DFT results

As7FeS8Si8 in P1, no. 1 by r2SCAN+rVV10 → ΔH_f -0.26 eV atom⁻¹
NaTe4Y in P4/nbm, no. 125 by r2SCANh → calculated E_g 0.74 eV
SeTaTi in P4/nmm, no. 129 by r2SCAN+D4 → net magnetic moment μ 0.00 μB per atom
N2OTi2 in Cmc2_1, no. 36 by r2SCAN+rVV10 → mean atomic volume 16.2 Å³/atom
Be26FeSe27 in F-43m, (110) surface by DFT-r2SCAN → specific surface energy 0.54 J/m2
Fe3Ga2Tc in Cmmm, no. 65 by DFT-r2SCAN → net magnetic moment μ 0.00 μB per atom
BiPbSbZn in R3m, no. 160 by r2SCAN+rVV10 → calculated E_g 0.00 eV
Sr2RhZn in R3m by DFT-r2SCAN → volumetric mass density 4.38 g/cc, ΔE vs. competing phases -48 meV/atom, cohesion energy 2.99 eV atom⁻¹, total density of states (TDOS) at E_F 0.80 per eV per atom
Ge2MnSe4 in C2/m, no. 12 by r2SCAN+rVV10 → volumetric mass density 4.96 g/cc, ΔE vs. competing phases 20 meV/atom, cohesion energy 3.64 eV atom⁻¹
Cu8Zn7Mo12O48 in P1 by DFT-r2SCAN (remark: the magnetic order is undecided) → net magnetic moment μ 0.03 μB per atom
AlBi7O72V24 in C2, no. 5 by DFT-r2SCAN → volumetric mass density 4.18 g/cc, ΔE vs. competing phases 51 meV/atom, cohesion energy 5.54 eV atom⁻¹
O6PdSb2 in P-31m, no. 162 by DFT-r2SCAN → volumetric mass density 6.69 g/cc, ΔE vs. competing phases 15 meV/atom, cohesion energy 4.13 eV atom⁻¹
C14 Mn2Ta by DFT-r2SCAN → lowest E_f (antisite pair) 0.95 eV
stannite Cu2ZnSiTe4 in I-42m by the study of doping limits (r2SCAN+rVV10, against HSE06's band edges) → E_CBM − E_pin for n-type doping 0.70 eV, p-type Fermi-level pinning energy above the valence-band maximum -0.13 eV
Ca3La2Pb3 in P6_3/mcm, no. 193 by DFT-r2SCAN → volumetric mass density 6.04 g/cc, ΔE vs. competing phases 26 meV/atom, cohesion energy 3.57 eV atom⁻¹, total density of states (TDOS) at E_F 0.15 per eV per atom
Ag2Ga9Sr3 in Immm, no. 71 by DFT-r2SCAN → mean atomic volume 20.8 Å³/atom